First-principles data

Formula & System & Functional & Remark & Result \\
\hline
clean (001) surface of germanium with 2×1 periodicity & reaction Sn (adatom) + Ge (top layer) → Sn (top layer) + Ge (adatom) (an adatom's exchange into the top layer), 2.56 nm² slab cell & transition-state theory on RPBE//r²SCAN+rVV10 & not checked against measurements; its electronic state is in doubt & log10 of the rate constant in s⁻¹ at 300 °C 7.0; log10 of the rate constant in s⁻¹ at 400 °C 7.9; log10 of the rate constant in s⁻¹ at 500 °C 8.5 \\
α-cristobalite SiO$_2$(101) surface with 4.9 single silanols/nm² & etch step (*O)3ZrF + HF(g) → (*O)2ZrF2···*OH (HF adding across the Zr-O back bond; Zr in place of the reacting Si atom), periodic slab with a lateral area of 1.63 nm² & transition-state theory on HSE06-D3(BJ)//r²SCAN+rVV10 & r2SCAN+rVV10 missed its lab check on barriers; a lower adsorbed state, with the proton already passed, may exist; a lower path may exist & log10 of the rate constant in s⁻¹ for passage from the adsorbed state through the TS at 25 °C 6.8; log10 of the rate constant in s⁻¹ for passage from the adsorbed state through the TS at 250 °C 9.5; log10 of the rate constant in s⁻¹ for passage from the adsorbed state through the TS at 600 °C 10.9 \\